[r2SCAN+rVV10//rev-vdW-DF2] formation of Ta(HBr)(NH₂)Br* from Ta(NH₃)Br₂* on the N-terminated (101̄1) facet of ε-phase TaN (remark: this method puts whole depositions too far uphill): reaction energy E_rxn, non-interacting separate adsorbates = 1.35 eV
[rev-vdW-DF2//r2SCAN+rVV10] bare Mo(110), reaction [C8H17S]* + Mo(CO)6 → [C8H17S]Mo(CO)5* + CO at a full inhibitor layer of 1-octanethiol (bound by OctSH → C8H17S* + ½ H2; 5.9 per nm²), 1.54 nm² cell (remark: not checked against measurements; other bonds change too): overall energy change of reaction from isolated reactants to isolated products = 2.74 eV
[RPBE//rev-vdW-DF2] reaction Ir(acac)* + O* → Ir* + CH3C(O)2CHC(CH3)O* on Ir(111), acac: acetylacetonate (remark: this method puts whole depositions too far uphill): reaction energy E_rxn, non-interacting separate adsorbates = 0.78 eV
[r2SCAN+rVV10//rev-vdW-DF2] reaction Si2H6* → SiH3SiH2* + H* on Ni/Si-terminated NiSi(111) precovered with 1.9 acac per nm², 1.54 nm² cell, acac: acetylacetonate (remark: not checked against measurements): reaction energy E_rxn, non-interacting separate adsorbates = -1.25 eV
[r2SCAN+rVV10] Ru(0001) (clean surface), reaction SiH(NMe2)3 → Si(NMe2)3* + H* (SiH(NMe2)3 = tris(dimethylamino)silane) at a full inhibitor layer of (dimethylamino)trimethylsilane (bound by SiMe3(NMe2) → SiC5H14N* + ½ H2; 1.9 per nm²), less one molecule per cell,, 1.57 nm² supercell (remark: not checked against measurements): E(adsorbed products) − E(separated reactants) = -2.22 eV
[optB88-vdW//rev-vdW-DF2] dissociation step *CHCHO → *HCO + *CH on the (211) facet of Rh (remark: not checked against measurements): reaction energy E_rxn, non-interacting separate adsorbates = -0.21 eV
[r2SCAN+rVV10] OH- and NH-terminated β-Si₃N₄(0001) (6.0 OH/nm², 6.0 NH/nm²), reaction O-[C3H9Si]* + Hf(NMe2)4 → O-Hf(NMe2)3* + [C3H9Si]NMe2 (Hf(NMe2)4 = tetrakis(dimethylamido)hafnium) at a full inhibitor layer of (dimethylamino)trimethylsilane (bound by SiMe3(NMe2) + H* → SiC3H9* + C2H7N; 2.0 per nm²), 1.50 nm² supercell (remark: not checked against measurements; the slab has a lower form): E(adsorbed products) − E(separated reactants) = 1.01 eV, overall energy change of reaction from isolated reactants to isolated products = -0.72 eV
[RPBE//rev-vdW-DF2] the reaction CH3C* → CH2C* + H* on Co/Si-terminated CoSi(100) (remark: not checked against measurements): reaction energy E_rxn, non-interacting separate adsorbates = 0.42 eV
[r2SCAN+rVV10] Co(0001) (clean surface), reaction Ru(dmbd)(CO)3 → C9H9O3Ru* + H* (by C-H scission; Ru(dmbd)(CO)3 = tricarbonyl(2,3-dimethylbutadiene)ruthenium), 0.84 nm² supercell (remark: not checked against measurements): E(adsorbed products) − E(separated reactants) = -2.87 eV
[r2SCAN+rVV10] SiBCN glass (H atomic fraction 8%, model stoichiometry Si₂₈B₂₄N₅₄C₈H₁₀), reaction B-C + HF → B-F + H-C of one molecule with one B-C bond, at one 1.64 Å bond picked for a low product, with the attacked B bonded to 1 N and 2 C, and the leaving C to 2 B and 2 Si at angles of 91°, 117° and 121° to the bond (remark: this method missed its lab check on reaction energies; the glass is a bond-switching model; this glass's gap and easiest reactions may be those of defects; the molecule splits at another bond first): energy of reaction from the separated gas molecule and glass, negative when energetically favored = -2.40 eV
[RPBE//r2SCAN+rVV10] otherwise H-covered Ge(001)-2×1, strained by +1.5% in its plane, reaction Cl* + H* → HCl(g) (recombinative desorption) with one atom from each of two neighbouring top atoms that aren't dimerised (GeH-Cl and GeH-H), 2.64 nm² cell (remark: not checked against measurements): reaction energy with products at infinite separation = 0.16 eV, ΔE(ads. products), pre-desorption reaction energy = 0.23 eV, ΔE_des of the gaseous product = -0.07 eV
[rev-vdW-DF2] reaction Ti(N(CH3)2)2N* → Ti(N(CH3)2)N* + N(CH3)2* on N/Ti-terminated TiN(100) (remark: this method puts whole depositions too far uphill): reaction energy E_rxn, non-interacting separate adsorbates = 1.56 eV
[optB88-vdW//rev-vdW-DF2] dissociation of CHNH* into CNH* and H* on Si-terminated hexagonal MoSi₂(101̄1) (remark: not checked against measurements): reaction energy E_rxn, non-interacting separate adsorbates = 0.42 eV
[r2SCAN+rVV10] hydrogen-covered GaN(0001), reaction H* + H* → H2(g) (recombinative desorption) at two neighbouring top atoms (In-H and Ga-H), 75% H coverage of the top-layer atoms, lateral cell area 1.05 nm² (remark: not checked against measurements): reaction energy with products at infinite separation = 1.60 eV, ΔE(ads. products), pre-desorption reaction energy = 1.39 eV, ΔE_des of the gaseous product = 0.21 eV
[optB88-vdW//rev-vdW-DF2] Al–I bond scission on Al-terminated Al₃Ta(110) (*Al(CH₃CH(CH₂)CH₃)I2 → *Al(CH₃CH(CH₂)CH₃)I + *I) (remark: this method puts whole depositions too far uphill): reaction energy E_rxn, non-interacting separate adsorbates = 0.27 eV
[optB88-vdW//r2SCAN+rVV10] hydroxylated ZrO₂(1̄11) in the monoclinic phase, with 4.5 bridging OH/nm², reaction [C4H11O3P]* + Ru(tmm)(CO)3 → [C4H11O3P]Ru(tmm)(CO)2* + CO (Ru(tmm)(CO)3 = tricarbonyl(trimethylenemethane)ruthenium) at a full inhibitor layer of butylphosphonic acid (bound by BuPO3H2 + OH* → PC4H10O3* + H2O; 4.5 per nm²), 1.33 nm² supercell (remark: not checked against measurements; the reference layer relaxed to a lower form; the separated products may be too high): overall energy change of reaction from isolated reactants to isolated products = 1.84 eV
[ωB97M-V//r2SCAN+rVV10] methylated amorphous SiO₂ with 2.8 × 10¹⁴ Si-CH₃/cm² and 1.4 × 10¹⁴ OH/cm² (SiOCH model), reaction O-H* + Ru(PhEt)(Et-chd) → O-Ru(PhEt)(Et-chd·H)* (Ru(PhEt)(Et-chd) = (1-ethyl-1,4-cyclohexadiene)(ethylbenzene)ruthenium) at a full inhibitor layer of (dimethylamino)trimethylsilane (bound by SiMe3(NMe2) + H* → SiC3H9* + C2H7N; 0.7 per nm²), 1.45 nm² supercell (remark: not checked against measurements; one patch of a glass that a learned potential made; the slab may have a lower form): E(adsorbed products) − E(separated reactants) = -0.26 eV
[rev-vdW-DF2//r2SCAN+rVV10] amorphous HfO2 with 6.7 OH per nm², reaction O-H* + Hf(MeCp)2Me(OMe) → O-Hf(MeCp)2(OMe)* + CH4 (Hf(MeCp)2Me(OMe) = methoxo(methyl)bis(methylcyclopentadienyl)hafnium) at a full inhibitor layer of acetylacetone (enol) (bound by Hacac + OH* → C5H7O2* + H2O; 3.3 per nm²), 1.19 nm² cell (remark: not checked against measurements; a surface atom is drawn up, over an unknown barrier; one patch of a glass that a learned potential made): E(adsorbed products) − E(separated reactants) = 0.20 eV
[PBE0-D3(BJ) on r2SCAN+rVV10 geometries] hydrogenated amorphous silicon carbonitride (SiCN:H) with 39% H (modelled as Si36N22C28H54), reaction Si-C + NH3 → Si-NH2 + H-C of one molecule with one Si-C bond, at one 1.96 Å bond picked for a low transition state, with the attacked Si bonded to 1 N and 3 C, and the leaving C to 1 H and 3 Si at angles of 102°, 111° and 121° to the bond (remark: the same calculation in r2SCAN+rVV10 missed its lab check on reaction energies; the glass is a bond-switching model): energy of reaction from the separated gas molecule and glass, negative when energetically favored = -0.87 eV
[rev-vdW-DF2] reaction SiCl₃CH₂CHCH₂* → CH₂CHCH₂* + SiCl₃* on Si-terminated IrSi(011) (axes b < a < c) (remark: not checked against measurements): reaction energy E_rxn, non-interacting separate adsorbates = -1.19 eV
[rev-vdW-DF2//r2SCAN+rVV10] W(110) (clean surface), reaction Hf(MeCp)2Me(OMe) → Hf(MeCp)2(OMe)* + Me* (Hf(MeCp)2Me(OMe) = methoxo(methyl)bis(methylcyclopentadienyl)hafnium) at a full inhibitor layer of butanal (bound by butanal → C4H7O* + ½ H2; 4.0 per nm²), less one molecule per cell,, 1.48 nm² supercell (remark: not checked against measurements; the inhibitors move aside, over an unknown barrier): E(adsorbed products) − E(separated reactants) = 1.81 eV
[RPBE//rev-vdW-DF2] surface reaction CH₃N* → CH₃* + N* on the Al-terminated γ-TiAl(110) surface (remark: not checked against measurements): reaction energy E_rxn, non-interacting separate adsorbates = -0.73 eV
[rev-vdW-DF2//r2SCAN+rVV10] amorphous Al2O3 with 7.2 OH per nm², reaction O-H* + Ru(PhEt)(Et-chd) → O-Ru(PhEt)(Et-chd·H)* (Ru(PhEt)(Et-chd) = (1-ethyl-1,4-cyclohexadiene)(ethylbenzene)ruthenium), 1.11 nm² cell (remark: not checked against measurements; one patch of a glass that a learned potential made; the slab has a lower form): E(adsorbed products) − E(separated reactants) = -0.18 eV
[rev-vdW-DF2] splitting of chemisorbed PF₂ into adsorbed PF and a fluorine adatom on Si-terminated NiSi₂(111) (remark: not checked against measurements): reaction energy E_rxn, non-interacting separate adsorbates = -0.97 eV
[RPBE//rev-vdW-DF2] CH₃NH₂* → CH₃NH* + H* on Ru/Si-terminated RuSi(110) with the CsCl structure (remark: not checked against measurements): reaction energy E_rxn, non-interacting separate adsorbates = 0.60 eV
[RPBE//rev-vdW-DF2] reaction ZrCl2* + H* → ZrCl* + HCl* on Si-terminated ZrSi2(021) (axes c < a < b) (remark: this method puts whole depositions too far uphill): reaction energy E_rxn, non-interacting separate adsorbates = 1.85 eV
[RPBE//rev-vdW-DF2] decomposition of surface-bound CH₃CH(CH₃)OH to surface-bound CH₃CH(CH₃)O and hydrogen adatom on Ni(111) (remark: not checked against measurements): reaction energy E_rxn, non-interacting separate adsorbates = -0.32 eV
[rev-vdW-DF2] reaction Ti(N(CH3)2)2Cl2* + Si* → Ti(N(CH3)2)2Cl* + SiCl* on Si-terminated C54-TiSi2(111) (remark: this method puts whole depositions too far uphill; the surface itself rearranges): reaction energy E_rxn, non-interacting separate adsorbates = 0.43 eV
[r2SCAN+rVV10//rev-vdW-DF2] the reaction Al(CH3CH(CH2)CH3)2* + CuCl* → Al(CH3CH(CH2)CH3)2Cl* + Cu* on Al-terminated θ-CuAl2(001) (remark: this method puts whole depositions too far uphill; the surface itself rearranges): reaction energy E_rxn, non-interacting separate adsorbates = -0.49 eV
[RPBE//rev-vdW-DF2] the reaction Mo(HCl)NCl2* → MoNCl2* + HCl* on Mo/N-terminated β-Mo2N(001) (remark: this method puts whole depositions too far uphill; a bond is so stretched that an adsorbate may be little more than its pieces): reaction energy E_rxn, non-interacting separate adsorbates = -0.12 eV
[RPBE//rev-vdW-DF2] splitting of chemisorbed C₂H₅ into adsorbed CH₃CH and a hydrogen adatom on Si-terminated Mo₃Si(110) (remark: not checked against measurements): reaction energy E_rxn, non-interacting separate adsorbates = 0.85 eV
[RPBE//rev-vdW-DF2] surface reaction Al(CH₃CH(CH₂)CH₃)Cl₂(ads) → Al(CH₃CH(CH₂)CH₃)Cl(ads) + Cl(ads) on Al₃Sc(111) with Al/Sc termination (remark: this method puts whole depositions too far uphill): reaction energy E_rxn, non-interacting separate adsorbates = -0.26 eV